Simulation summary

compound & system & theory & remark & transition level above valence band of Si0.75Ge0.25 (+1/0) [eV] & transition level above valence band of Si0.75Ge0.25 (-1/-2) [eV] & transition level below conduction band of Si0.75Ge0.25 (-1/-2) [eV] \\
\hline
near-interface V_Ge in a SiO2/Si0.75Ge0.25(001) stack (Si0.75Ge0.25 strained to the Si lattice) & 2.1 Å into the Si0.75Ge0.25 from interface 1, at a site bonded to 1 Ge + 3 Si & hybrid DFT (HSE06) & one site in one model; one charge is only metastable; the defect moves or rebonds away from this site; includes a wider rearrangement of the stack; its rebonding leaves an atom further out short of a bond; this method missed its lab check & -0.20 & 1.12 & -0.21 \\